DFT results

At the DFT-HSE06 level, a titanium-for-silicon substitution in ilmenite-type zinc metasilicate (1 in 8) shows a computed largest spacing between adjacent energy levels near the Fermi level of 5.207 eV and a computed energy gap between occupied and unoccupied states of 5.207 eV.
According to DFT-HSE06, neutral interstitial lithium in Ga₄AlP₄As [I4̄] (30-atom cell) has a computed largest spacing between adjacent energy levels near the Fermi level of 2.058 eV and a computed energy gap between occupied and unoccupied states of 0.000 eV.
At the DSH level, neutral interstitial hydrogen in strontium tellurate [I4₁/a] (24-atom cell) (remark: doubtful) shows a computed largest spacing between adjacent energy levels near the Fermi level of 2.975 eV.
At the HISS+SOC level, a selenium-for-tellurium substitution (site 2 of 4) in Cd₃Hg₃S₂Te₄ [Pm] (1 in 8) shows a computed largest spacing between adjacent energy levels near the Fermi level of 0.351 eV and a computed energy gap between occupied and unoccupied states of 0.351 eV.
According to DFT-HSE06, V substituting for Sc (site 1 of 2) in Y3ScO6 [R-3] (1 in 4) has a computed largest spacing between adjacent energy levels near the Fermi level of 3.370 eV, a computed energy gap between occupied and unoccupied states of 3.370 eV, a net magnetic moment of the simulation cell (spin only) of 2 Bohr magnetons and a largest local magnetic moment (spin contribution) of 1.647 Bohr magnetons.
At the DFT-HSE06 level, an arsenic-for-oxygen substitution (next to 1 O) in LuO₂ [C2/m] (1 in 16) shows a computed largest spacing between adjacent energy levels near the Fermi level of 2.158 eV, a computed energy gap between occupied and unoccupied states of 1.304 eV, a net magnetic moment of the simulation cell (spin only) of 1 Bohr magnetons and a largest local magnetic moment (spin contribution) of 0.156 Bohr magnetons.
Measurements on undoped CuI (sphalerite, F-43m) find a band gap of 2.95 eV (298 K, direct). According to GFN1-xTB (tight binding), a selenium-for-iodine substitution in gamma-copper(I) iodide (1 in 16) has a computed largest spacing between adjacent energy levels near the Fermi level of 2.443 eV and a computed energy gap between occupied and unoccupied states of 0.000 eV.
According to DFT-r2SCAN, a neutral arsenic vacancy defect (site 3 of 4) in In₃Ga₂As₄Sb [Cm] (30-atom cell) has a computed largest spacing between adjacent energy levels near the Fermi level of 0.559 eV and a computed energy gap between occupied and unoccupied states of 0.000 eV.
According to r²SCAN+SOC, a tellurium-for-arsenic substitution (site 4 of 4) in Ga₃Al₂PAs₄ [P1] (1 in 12) has a computed largest spacing between adjacent energy levels near the Fermi level of 1.525 eV and a computed energy gap between occupied and unoccupied states of 0.000 eV.
At the DSH level, a neutral phosphorus vacancy defect (site 4 of 6) in InAl₂P₃ [P3m1] (48-atom cell) shows a computed largest spacing between adjacent energy levels near the Fermi level of 0.331 eV and a computed energy gap between occupied and unoccupied states of 0.000 eV.
At the DFT-r2SCAN level, a nitrogen-for-oxygen substitution (2-fold site) in cadmium sulfate [Cmcm] (1 in 24) shows a computed largest spacing between adjacent energy levels near the Fermi level of 1.686 eV and a computed energy gap between occupied and unoccupied states of 1.686 eV.
According to DFT-HSE06, BPSe₄ [I4̄] has a computed largest spacing between adjacent energy levels near the Fermi level of 2.039 eV and a computed energy gap between occupied and unoccupied states of 2.039 eV.